Computed values

| formula | space group | system | method | remark | isotropic HFCC of gold-197 [MHz] | axial hyperfine constant b of the ¹⁹⁷Au nucleus (where A∥ = a + 2b) [MHz] |
|---|---|---|---|---|---|---|
| diamond cubic Si | Fd-3m | Au on Si's site next to Sn on Si's site, charge +1, spin 1, about C3v symmetry, nucleus: Au with 3 Si at 2.42 Å and 1 Sn at 2.70 Å, part of the defect and with the most spin | DD-PBE0 on HSE06 geometries | transition-metal guests' couplings missed their lab check; the ground state is unsure; the orbital term is left out, and may be large | -25.7 | -9.44 |